r²SCAN predicts that orthorhombic NO₂SrTa (Ima2) (remark: has imaginary modes) has a high-frequency dielectric constant ε∞ of 6.77, a real part of the refractive index of 2.60, a refractive index anisotropy (Δn) of 0.629, a reflectance in the transparent region below the gap of 0.198, a high-frequency polarizability α∞ of 10.3 Å³ per formula unit and a highest polar LO phonon frequency of 1015 cm^-1.
HSE predicts that La3NiGaS7 (P63) has a high-frequency dielectric constant ε∞ of 6.29, a real part of the refractive index of 2.51, a refractive index anisotropy (Δn) of 0.032, a reflectance in the transparent region below the gap of 0.185 and a high-frequency polarizability α∞ of 41.6 Å³ per formula unit.
HSE gives post-perovskite CaO₃Pt a high-frequency dielectric constant ε∞ of 5.68, a real part of the refractive index of 2.38, a refractive index anisotropy (Δn) of 0.477, a reflectance in the transparent region below the gap of 0.167 and a high-frequency polarizability α∞ of 8.31 Å³ per formula unit.
HSE gives rhombohedral GdRbSe₂ (R3̄m) a high-frequency dielectric constant ε∞ of 4.88, a real part of the refractive index of 2.21, a refractive index anisotropy (Δn) of 0.254, a reflectance in the transparent region below the gap of 0.142 and a high-frequency polarizability α∞ of 16.6 Å³ per formula unit.
HSE gives PrB3O6 (C2/c) a high-frequency dielectric constant ε∞ of 3.03, a real part of the refractive index of 1.74, a refractive index anisotropy (Δn) of 0.095, a reflectance in the transparent region below the gap of 0.073 and a high-frequency polarizability α∞ of 9.96 Å³ per formula unit.
r²SCAN+U and HSE06 predicts that rhombohedral B₄CeO₁₂Sc₃ (R32) has a high-frequency dielectric constant ε∞ of 3.31, a vibrational part of the static dielectric constant of 12.0, a real part of the refractive index of 1.82, a refractive index anisotropy (Δn) of 0.081, a reflectance in the transparent region below the gap of 0.084 and a high-frequency polarizability α∞ of 23.0 Å³ per formula unit.
r²SCAN and r²SCAN+rVV10 predicts that rhombohedral In₂Mg₃Se₆ (R3) has a high-frequency dielectric constant ε∞ of 5.33, a vibrational part of the static dielectric constant of 3.13, a real part of the refractive index of 2.31, a refractive index anisotropy (Δn) of 0.010, a reflectance in the transparent region below the gap of 0.156 and a high-frequency polarizability α∞ of 42.9 Å³ per formula unit.
HSE gives LaHfSbO6 (P312) a high-frequency dielectric constant ε∞ of 3.61, a real part of the refractive index of 1.90, a refractive index anisotropy (Δn) of 0.114, a reflectance in the transparent region below the gap of 0.096 and a high-frequency polarizability α∞ of 14.4 Å³ per formula unit.
HSE gives Y2VO4(PO4) (I-4m2) a high-frequency dielectric constant ε∞ of 3.40, a real part of the refractive index of 1.84, a refractive index anisotropy (Δn) of 0.153, a reflectance in the transparent region below the gap of 0.088 and a high-frequency polarizability α∞ of 16.1 Å³ per formula unit.
r²SCAN predicts that cubic BaInO₆SbSr (F4̄3m) (remark: has imaginary modes) has a high-frequency dielectric constant ε∞ of 4.04, a real part of the refractive index of 2.01, a refractive index anisotropy (Δn) of 0.000, a reflectance in the transparent region below the gap of 0.113, a high-frequency polarizability α∞ of 16.7 Å³ per formula unit and a highest polar LO phonon frequency of 753 cm^-1.
r²SCAN+U and HSE06 gives A-site-ordered perovskite Cu₃Fe₄LaO₁₂ a high-frequency dielectric constant ε∞ of 7.54, a vibrational part of the static dielectric constant of 13.0, a real part of the refractive index of 2.75, a refractive index anisotropy (Δn) of 0.000, a reflectance in the transparent region below the gap of 0.217 and a high-frequency polarizability α∞ of 33.5 Å³ per formula unit.
r²SCAN predicts that CdGeO₃ ilmenite has a high-frequency dielectric constant ε∞ of 4.20, a vibrational part of the static dielectric constant of 8.31, a real part of the refractive index of 2.05, a refractive index anisotropy (Δn) of 0.009, a reflectance in the transparent region below the gap of 0.118 and a high-frequency polarizability α∞ of 6.98 Å³ per formula unit.
HSE gives trigonal Ba₃SeTe₂ (P3̄m1) a high-frequency dielectric constant ε∞ of 5.11, a real part of the refractive index of 2.26, a refractive index anisotropy (Δn) of 0.004, a reflectance in the transparent region below the gap of 0.149 and a high-frequency polarizability α∞ of 33.7 Å³ per formula unit.
r²SCAN gives hexagonal BaGeO₃ (P6̄2m) a high-frequency dielectric constant ε∞ of 3.01, a vibrational part of the static dielectric constant of 5.92, a real part of the refractive index of 1.74, a refractive index anisotropy (Δn) of 0.101, a reflectance in the transparent region below the gap of 0.072 and a high-frequency polarizability α∞ of 8.63 Å³ per formula unit. Measurements on BaGeO3 (hexagonal) find a refractive index of 1.678 (at 589 nm, least principal value).
HSE gives orthorhombic AgAsF₇ (Imma) a high-frequency dielectric constant ε∞ of 2.36, a real part of the refractive index of 1.54, a refractive index anisotropy (Δn) of 0.377, a reflectance in the transparent region below the gap of 0.045 and a high-frequency polarizability α∞ of 10.3 Å³ per formula unit.
HSE predicts that orthorhombic CdMgTe₂ (Pmn2₁) has a high-frequency dielectric constant ε∞ of 5.85, a real part of the refractive index of 2.42, a refractive index anisotropy (Δn) of 0.025, a reflectance in the transparent region below the gap of 0.172 and a high-frequency polarizability α∞ of 20.1 Å³ per formula unit.
r²SCAN+U and HSE06 predicts that rhombohedral Mn₃O₆W (R3̄) has a high-frequency dielectric constant ε∞ of 4.75, a vibrational part of the static dielectric constant of 24.7, a real part of the refractive index of 2.18, a refractive index anisotropy (Δn) of 0.021, a reflectance in the transparent region below the gap of 0.138 and a high-frequency polarizability α∞ of 15.8 Å³ per formula unit.
r²SCAN and r²SCAN+rVV10 predicts that monoclinic C₁₀H₂₄BrN₂NaO₅ (C2) has a high-frequency dielectric constant ε∞ of 2.51, a vibrational part of the static dielectric constant of 1.51, a real part of the refractive index of 1.58, a refractive index anisotropy (Δn) of 0.042, a reflectance in the transparent region below the gap of 0.051 and a high-frequency polarizability α∞ of 28.8 Å³ per formula unit.
r²SCAN and r²SCAN+rVV10 gives C12H18 (P-1) a high-frequency dielectric constant ε∞ of 2.83, a vibrational part of the static dielectric constant of 0.09, a real part of the refractive index of 1.68, a refractive index anisotropy (Δn) of 0.253, a reflectance in the transparent region below the gap of 0.065 and a high-frequency polarizability α∞ of 20.6 Å³ per formula unit.
r²SCAN and PBEsol+U gives NiGaCr4S8 (F-43m) a high-frequency dielectric constant ε∞ of 10.7, a vibrational part of the static dielectric constant of 2.04, a real part of the refractive index of 3.27, a refractive index anisotropy (Δn) of 0.000, a reflectance in the transparent region below the gap of 0.283 and a high-frequency polarizability α∞ of 44.1 Å³ per formula unit.
HSE predicts that LaNbVO6 (C2) has a high-frequency dielectric constant ε∞ of 4.53, a real part of the refractive index of 2.13, a refractive index anisotropy (Δn) of 0.279, a reflectance in the transparent region below the gap of 0.130 and a high-frequency polarizability α∞ of 15.5 Å³ per formula unit.
r²SCAN and r²SCAN+rVV10 predicts that orthorhombic BFO₄Pb₃ (Pbcm) has a high-frequency dielectric constant ε∞ of 4.56, a real part of the refractive index of 2.14, a refractive index anisotropy (Δn) of 0.104, a reflectance in the transparent region below the gap of 0.131, a high-frequency polarizability α∞ of 18.9 Å³ per formula unit and a highest polar LO phonon frequency of 1283 cm^-1.
r²SCAN gives Zn2VO3(PO4) (Cm) a high-frequency dielectric constant ε∞ of 4.01, a vibrational part of the static dielectric constant of 11.0, a real part of the refractive index of 2.00, a refractive index anisotropy (Δn) of 0.041, a reflectance in the transparent region below the gap of 0.112 and a high-frequency polarizability α∞ of 14.9 Å³ per formula unit.
r²SCAN+rVV10 and PBEsol+U gives monoclinic Mn₂Se₈Zr₃ (C2/m) a high-frequency dielectric constant ε∞ of 12.1, a vibrational part of the static dielectric constant of 24.1, a real part of the refractive index of 3.48, a refractive index anisotropy (Δn) of 0.446, a reflectance in the transparent region below the gap of 0.306 and a high-frequency polarizability α∞ of 59.4 Å³ per formula unit.